Compound & Case & Method & Remark & Result \\
\hline
gas-phase oxidative addition of H$_2$ to Ni(CO)$_3$ to form NiH$_2$(CO)$_3$ & - & ωB97X-D3(BJ) & - & entropy of the singlet transition state for step 2 of 2 relative to the separated reactants at 298 K and 1 bar -116.6 J/(mol K); zero-point energy contribution to the transition-state enthalpy relative to the separated reactants (singlet pathway, step 2 of 2) 9.7 kJ mol⁻¹ \\
oxidative addition Rh(acac)(g) + H$_2$(g) → RhH$_2$(acac)(g) & acac: acetylacetonate & ωB97X-D3(BJ) & a ground state's spin is unsure & entropy of the singlet transition state for step 2 of 2 relative to the separated reactants at 298 K and 1 bar -119.8 J/(mol K); zero-point energy contribution to the transition-state enthalpy relative to the separated reactants (singlet pathway, step 2 of 2) 9.4 kJ mol⁻¹ \\
the gas-phase ligand exchange Ni(EtCp)2 + AlH3 → NiH(EtCp) + AlH2(EtCp) & - & ωB97X-D3(BJ) & - & transition-state entropy at 298 K and 1 bar (relative to the separated reactants, triplet path, step 1 of 2) -161.5 J/(mol K); zero-point contribution to the transition-state enthalpy (relative to the separated reactants, triplet path, step 1 of 2) 7.5 kJ/mol \\
gas-phase oxidative addition Ru(chd)(CO)2 + HCl → RuH(chd)Cl(CO)2 & chd: 1,3-cyclohexadiene & ωB97X-D3(BJ) & - & entropy of the singlet transition state for step 1 of 2 relative to the separated reactants at 298 K and 1 bar -139.3 J/(mol K); zero-point energy contribution to the transition-state enthalpy relative to the separated reactants (singlet pathway, step 1 of 2) 2.8 kJ mol⁻¹ \\